{"formula": "Pd5In2Ge", "sg": "Pbam", "case": "Zn substituting for In, 1 in 8", "xc": "GGA-PBEsol", "energy of substitution [eV]": 0.08}
{"formula": "hexagonal La3Pt2In3", "sg": "P-62m", "case": "Ca atom occupying a La lattice site, 1-in-9 replacement", "xc": "optB88-vdW", "energy of substitution [eV]": 0.34}
{"formula": "LaPtCu4", "sg": "P-6m2", "case": "Ag substituting for Pt, 1 in 6", "xc": "GGA-PBEsol", "energy of substitution [eV]": 1.47}
{"formula": "pyrite-type SiN2", "case": "Ag atom occupying a Si lattice site, 1-in-16 replacement", "xc": "LDA", "remark": "doubtful: it includes the strain energy of another functional's geometry", "energy of substitution [eV]": 8.27}
{"formula": "orthorhombic YCuO3", "sg": "Pnma", "case": "Hf atom occupying an Y lattice site, 1-in-8 replacement", "xc": "GGA-PBEsol", "energy of substitution [eV]": -1.03}
{"formula": "hexagonal Sc3Rh2In3", "sg": "P-62m", "case": "Ag atom occupying a Rh lattice site, 1-in-6 replacement", "xc": "r²SCAN", "remark": "doubtful", "energy of substitution [eV]": 1.06}
{"formula": "Mg6SiO8", "sg": "Fm-3m", "case": "Au substituting for Mg, 1 in 12", "xc": "SevenNet-0 (machine-learned potential)", "energy of substitution [eV]": 6.97}
{"formula": "orthorhombic Hf2O", "sg": "Pnnm", "case": "Cl atom occupying an O lattice site, 1-in-8 replacement", "xc": "LDA", "remark": "doubtful: it includes the strain energy of another functional's geometry", "energy of substitution [eV]": 5.01}